{"compound": "PaOSCl", "space_group": "R3m", "method": "r2SCAN shifted to the HSE06 gap+SOC", "ordinary refractive index at 589 nm": 2.81, "n (E ∥ c, λ = 589 nm)": 2.44}
{"compound": "Na3LiPb3O8 (sodium lithium lead oxide)", "space_group": "R-3m", "method": "r2SCAN shifted to the HSE06 gap", "ordinary refractive index at 589 nm": 2.18, "n (E ∥ c, λ = 589 nm)": 2.03}
{"compound": "AgHg(BF4)F2", "space_group": "P1", "method": "r2SCAN+rVV10 shifted to the HSE06 gap", "refractive index at 589 nm in a direction 23° from the a axis": 1.53, "n(589 nm) at 41° from the b axis": 1.55, "principal index of refraction at λ = 589 nm with vibration direction 46° from c": 1.68}
{"compound": "AcAg2O4", "space_group": "C2/c", "method": "r2SCAN shifted to the HSE06 gap", "RI at 589 nm (along a)": 2.06, "refractive index along c* at a wavelength of 589 nm": 2.36, "RI at 589 nm (along b)": 2.60}